Al3Hf (I4/mmm), freestanding NW (wire axis ∥ [110], D = 0.48 nm), D0_22, 6-atom period as Al4Hf2, competing magnetic configuration, largest site moment 0.46 μB, summed moment 0.89 μB; r²SCAN (remark: partly reconstructed from the ideal cut; magnetic here, unlike the bulk, perhaps spuriously); energy per 6-atom cell above the magnetic state with local moments of up to 0.46 μB totaling 0.89 μB 0.001 eV